DFT results

When Cd₄Pd₂GaAl (P6̄m2, No. 187) is calculated with optB86b-vdW, the electronic density of states near the Fermi level (within about 0.2 eV) is 0.228 states/eV per atom.
We ran r²SCAN on Zn2As (P4/nmm) and found that its electronic density of states near the Fermi level (within about 0.2 eV) is 0.304 states/eV per atom, its direction-averaged Drude plasma frequency is 6.705 eV, its in-plane Drude plasma frequency is 7.007 eV, its free-carrier plasma energy in the c direction is 6.057 eV, its ⟨ρλ⟩ (orientational average) is 11.38 10⁻¹⁶ Ω m² and its ρ0λ within the basal plane is 10.75 10⁻¹⁶ Ω m².
We ran LAK on PtCuGa₄ (P4/mmm, No. 123) and found that its electronic density of states near the Fermi level (within about 0.2 eV) is 0.311 states/eV per atom.
We ran AM05+SOC on Zr2C (P42/mnm) and found that its electronic density of states near the Fermi level (within about 0.2 eV) is 0.736 states/eV per atom.
When YNi₃Cu₂ (P6/mmm, No. 191) ((0001) plane strained biaxially by +0.75%) is calculated with HSE12s+SOC, the electronic density of states near the Fermi level (within about 0.2 eV) is 0.412 states/eV per atom, the total energy per atom referenced to zero strain is 1.074 meV atom⁻¹ and the ⟨σ∥⟩ (tension positive) is 1.706 GPa.
When full-Heusler VRu₂Si (pressurized to 7.5 GPa) is calculated with r²SCAN+SOC (remark: not the ground state), the electronic density of states near the Fermi level (within about 0.2 eV) is 0.531 states/eV per atom, the maximum atom-resolved spin moment is 1.025 μ_B and the largest orbital moment magnitude on any atom is 0.007 μ_B.
We ran r²SCAN-L on Rh₃Cd₂Sb (P3̄m1, No. 164) and found that its electronic density of states near the Fermi level (within about 0.2 eV) is 0.651 states/eV per atom.
We ran r²SCAN on Ba2ZnIn (Fm-3m) and found that its electronic density of states near the Fermi level (within about 0.2 eV) is 0.793 states/eV per atom and its Fermi-surface average of vF is 4.620 10⁵ m/s.